Calculated properties

When Pb2HfZrO6 [R3m, rhombohedral] (at 1.5 GPa) is calculated with RPBE, the calculated band-gap energy is 3.12 eV. When orthorhombic LaCrO3 (no spin) is calculated with r²SCAN+rVV10 (remark: doubtful: it includes the strain energy of another functional's geometry), the energy relative to the FM-initialized state is 1947 meV per Cr atom. We ran PBEsol on Ga5AlP6 [Cm, monoclinic] (+3% biaxial strain in the (001) plane) and found that its effective mass of electrons is 0.30 m_e. When ordered Zr0.5Ti0.5O2 [I-4m2, tetragonal] (+1.5% uniaxial strain along [001]) is calculated with rigid-ion Morse (force field), the cell volume per atom is 13.0 Å3/atom.